{"formula": "B2 CoAl", "xc": "r²SCAN", "reflectance at a wavelength of 450 nm [%]": 40, "reflectance at a wavelength of 550 nm [%]": 50, "reflectance at a wavelength of 633 nm [%]": 51, "reflectance at a wavelength of 650 nm [%]": 51}
{"formula": "PdCuAs", "sg": "I4mm, No. 107", "xc": "r²SCAN", "volume-normalised absorption cross-section of a small spherical particle in water over 400–700 nm [μm²/μm³]": 17, "volume-normalised absorption cross-section of a small spherical particle in water over 700–1350 nm [μm²/μm³]": 6.5}
{"formula": "Y3Ni2Ge3", "sg": "Cmcm, No. 63", "xc": "r²SCAN", "density of states at the Fermi energy [per eV per atom]": 0.30}
{"formula": "YAu2Sn", "sg": "P63/mmc, No. 194", "xc": "r²SCAN", "ε″ (interband, 3 eV)": 13, "ε″ (interband, 5 eV)": 7.0}